First-principles data

When a (110)-oriented Rh8Cu surface in I4/mmm, tetragonal (d_slab = 11.3 Å) is calculated with mBEEF (remark: doubtful: it includes the strain energy of another functional's geometry), the surface energy is 2.33 J/m². We ran DFT (r2SCAN) on a (100)-oriented Cu2PS4 surface in I-42m, tetragonal (d_slab = 13.3 Å) and found that its surface energy is 0.33 J/m². When a (110)-oriented In4SnTe5 surface in I4/mmm, tetragonal (d_slab = 12.4 Å) is calculated with MACE-MPA-0 (machine-learned potential), the surface energy is 0.12 J/m². When a (100)-oriented K2NiF4-type distrontium ruthenate surface (d_slab = 9.6 Å) is calculated with DFT-PBEsol, the surface energy is 1.19 J/m². We ran hybrid DFT (HSE06) on the (11-20) surface of TiAuAl in P-6m2 (10.9 Å film) (remark: doubtful: it includes the strain energy of another functional's geometry) and found that its surface energy is 1.80 J/m². We ran hybrid DFT (HSE06) on a (010)-oriented AuGaS2 surface in Cc, monoclinic (d_slab = 12.6 Å) and found that its surface energy is 0.27 J/m². We ran DFT-PBEsol on the (100) surface of CoPt8 in I4/mmm (4.1 Å film) and found that its surface energy is 2.47 J/m². We ran vdW-DF on a (100)-oriented Mn2CrCGe surface in I4/mcm, tetragonal (d_slab = 7.8 Å) (remark: doubtful: it includes the strain energy of another functional's geometry) and found that its surface energy is 1.74 J/m². When a (101)-oriented Ta4FeZn surface in P4/mcc, tetragonal (d_slab = 3.9 Å) is calculated with HSE12 (remark: doubtful: it includes the strain energy of another functional's geometry), the surface energy is 2.68 J/m². We ran HSE12 on a (010)-oriented Al2BAs3 surface in Imm2, orthorhombic (d_slab = 11.4 Å) (remark: doubtful: it includes the strain energy of another functional's geometry) and found that its surface energy is 1.08 J/m². When a (11-20)-oriented cesium nickel bromide surface in P6_3/mmc, hexagonal (d_slab = 14.8 Å) is calculated with DFT (LDA) (remark: doubtful: it includes the strain energy of another functional's geometry), the surface energy is 0.22 J/m². When a (001)-oriented MnNi5Zn6 surface in Immm, orthorhombic (d_slab = 5.6 Å) is calculated with DFT-PBEsol, the surface energy is 1.84 J/m². We ran DFT-PBEsol on the (100) surface of BaAu2GaSi in P4/nmm (4.5 Å film) and found that its surface energy is 0.76 J/m². We ran WC on a (100)-oriented KAuCl2 surface in C2/m, monoclinic (d_slab = 4.1 Å) (remark: doubtful: it includes the strain energy of another functional's geometry) and found that its surface energy is 0.06 J/m². When a (010)-oriented CsGeTaS5 surface in P-1, triclinic (d_slab = 13.2 Å) is calculated with hybrid DFT (HSE06), the surface energy is 0.19 J/m². We ran DFT (r2SCAN) on a (11-20)-oriented HfZrCS surface in R3m, rhombohedral (d_slab = 8.4 Å) and found that its surface energy is 2.41 J/m². We ran DFT-PBEsol on the (001) surface of ScIrGa2 in P21/m (4.8 Å film) and found that its surface energy is 1.41 J/m². When the (101) surface of NiCuIn4 in P4/mmm (7.1 Å film) is calculated with DFT (LDA) (remark: doubtful: it includes the strain energy of another functional's geometry), the surface energy is 1.01 J/m². When a (100)-oriented TaNbC2 surface in P4/nmm, tetragonal (d_slab = 9.4 Å) is calculated with DFT (r2SCAN), the surface energy is 3.27 J/m². When a (010)-oriented Rb2Na3Br5 surface in C2/m, monoclinic (d_slab = 8.9 Å) is calculated with hybrid DFT (HSE06), the surface energy is 0.21 J/m². We ran rMS-RPBEl on a (10-11)-oriented Ca4Zn2Al surface in R-3m, rhombohedral (d_slab = 8.7 Å) (remark: doubtful: it includes the strain energy of another functional's geometry) and found that its surface energy is 0.45 J/m². We ran DFT-PBEsol on a (100)-oriented Nb3B4 surface in Immm, orthorhombic (d_slab = 4.7 Å) and found that its surface energy is 3.58 J/m². We ran DFT-PBEsol on a (10-10)-oriented Cs2ScCoBr6 surface in P-3m1, trigonal (d_slab = 6.6 Å) and found that its surface energy is 0.10 J/m². We ran DFT (r2SCAN) on the (010) surface of Au3Sb2 in Ibam (11.3 Å film) and found that its surface energy is 0.42 J/m². When the (110) surface of WPd5Cu4 in P4/mmm (7.9 Å film) is calculated with HISS (remark: doubtful: it includes the strain energy of another functional's geometry), the surface energy is 1.66 J/m². When the (100) surface of TaW5 in C2/m (14.3 Å film) is calculated with hybrid DFT (HSE06) (remark: doubtful: it includes the strain energy of another functional's geometry), the surface energy is 4.53 J/m². We ran DFT-PBEsol on a (001)-oriented BaCuSi surface in P2_13, cubic (d_slab = 6.5 Å) and found that its surface energy is 0.83 J/m². We ran DFT (r2SCAN) on a (110)-oriented Ba4SrAu surface in P2_1/m, monoclinic (d_slab = 10.6 Å) and found that its surface energy is 0.32 J/m². We ran DFT-PBEsol on the (101) surface of YIn6 in P4/nbm (7.7 Å film) and found that its surface energy is 0.56 J/m². When a (010)-oriented Y6N5F surface in C2/m, monoclinic (d_slab = 5.2 Å) is calculated with DFT-PBEsol, the surface energy is 2.98 J/m². When the (110) surface of BaCu4P2 in C2/m (3.8 Å film) is calculated with DFT (LDA), the surface energy is 1.37 J/m². We ran WC on the (10-10) surface of YAgSn in P63mc (16.2 Å film) (remark: doubtful: it includes the strain energy of another functional's geometry) and found that its surface energy is 1.51 J/m².